Calculated properties

With r²SCAN+rVV10, we obtain for elpasolite LaLiCs2Cl6 an E_f of -2.53 eV/atom. With HSE06, we obtain for VFeTl2S4 [P4_222, tetragonal] a V/N of 25.6 Å^3/atom. Calculations on SnZnNCl [Pna2_1, orthorhombic] with r2SCAN yield a magnetic moment per atom of 0.00 Bohr magnetons per atom. Calculations on Sr2CuTcO5 [Pmmm] with r2SCAN yield an E_f of -2.16 eV/atom. Calculations on AlFeNiO4 [Imma, orthorhombic] with r²SCAN+U yield a largest local moment of 4.02 μ_B, a magnetic polarization J of 1.17 T and a ferromagnetic stabilization energy relative to the lowest competing magnetic order of 2 meV per magnetic atom. In experiments on AlFeNiO4 (spinel, Fd-3m), the saturation magnetisation is 0.09 T. With r²SCAN+D4, we obtain for AsPH4Cl2 [Cm, monoclinic] an E_f of -0.27 eV/atom. With HSE06, on r²SCAN's cells, we obtain for Na2AgSbI6 [R3] a dE_g/dP (HSE06) of 34.7 meV per GPa. With r2SCAN, we obtain for BaBeSi2Te6 [P1] an E_f of -0.57 eV/atom. Calculations on CoSrGe2O6 [P-31m, trigonal] with r²SCAN+U yield a calculated band gap of 2.86 eV. Calculations on Ti2CaO4 [Cmcm, orthorhombic] (double counting: following, kelvin: 600) with PBEsol+DMFT at 600 K, paramagnetic yield an energy gap from paramagnetic DMFT of 0.0 eV, a DMFT mass enhancement 1/Z of 1.5, a coefficient of the T-linear electronic heat capacity per formula unit in DMFT of 10.8 mJ/(mol K²), a largest long-lived local moment along one axis in paramagnetic DMFT of 0.2 μ_B and a largest instantaneous local magnetic moment along one axis from DMFT of 1.33 μ_B. Calculations on ZnCu2O4 [Fd-3m, cubic] (element: Cu) with PBEsol+U+V (U and V by linear response) yield a PBEsol+U+V max. site moment of 0.95 μ_B. Calculations on KB3P4 [P-421m] with r²SCAN+rVV10 yield a magnetic moment per atom of 0.00 Bohr magnetons per atom.